First-principles data

Within DFT-PBEsol, the (11-20) surface of LaYO3 (space group P3m1) (7.6 Å film) is found to have a γ_surf of 1.2 J/m².